Calculated properties

Crystal & Case & Functional & Remark & Atomic spin population (Voronoi partitioning) [electrons] & PAW-sphere s spin population of the atom [electrons] & l = 1 component of the spin population in the atom's PAW sphere [electrons] \\
\hline
Si-I & Au–B complex (AuSi–BSi), charge +1, spin 1/2, about C3v symmetry, nucleus: Si with 4 Si at 2.35 to 2.36 Å, 5.74 Å from the atom with the most spin, mean of 3 alike & hybrid DFT (HSE06) & sensitive to the k-mesh & 0.012 & 0.001 & 0.005 \\